Calculated properties

Hf4CN3 (space group Pm-3m, #221) by WC -> energy of mixing from HfN and HfC in the Fm-3m structure -38.73 meV/atom
LiAg2In2 (space group R-3m) by DFT (LDA) -> calculated band gap 0.00 eV
Ti3CN2(100) (space group C2/m, #12), 9.0 Å thin film by DFT (r2SCAN) -> mean distance to the nearest neighbour 2.046 Å, distance between the film's outermost nuclei 7.598 Å, shortest distance between two atoms 1.986 Å
YSc2In2N5(110) (space group I4mm, #107), 4.7 Å thin film by DFT-PBE -> surface energy 0.83 J/m2
GaAsP2Se6 (space group R3, #146), atomically thin sheet, thickness of 4 layers by rVV10 -> cleavage energy 0.34 J/m2
CaCO(100) (space group I4mm, #107), 9.0 Å thin film by MACE-MPA-0 (machine-learned potential) -> surface energy 0.89 J/m2
Ag (space group Fm-3m), (111) surface, 21.1 Å film by DFT-PBEsol -> density of states within about 0.2 eV of the Fermi level 0.285 states/eV per atom
Pt2CuAl2 (space group P3m1, #156), Ru at the Pt position (next to 5 Al, 3 Cu and 3 Pt), substitution level 1/12 by DFT (LDA) (remark: doubtful: it includes the strain energy of another functional's geometry) -> substitution energy 1.57 eV
ordered LiZnAs0.25P0.75 (space group P-43m, #215) by DFT (r2SCAN) -> longitudinal speed of sound in a polycrystal 5.932 km/s, transverse speed of sound in a polycrystal 3.696 km/s, elastic Debye temperature 482.4 K
Cs2PtI6 (space group Fm-3m) by DFT (r2SCAN) -> formation energy -1.13 eV/atom
Li7Mg (space group P-6m2, #187), neutral missing Li atom (site 3 of 3), 48-site supercell, μ_Mg at the Mg-rich limit by SevenNet-0 (machine-learned potential) -> formation energy 0.52 eV
KCuS2(100) (space group Cmcm, #63), 8.1 Å thin film by DFT-PBEsol -> mean distance to the nearest neighbour 2.399 Å, distance between the film's outermost nuclei 5.513 Å, shortest distance between two atoms 2.177 Å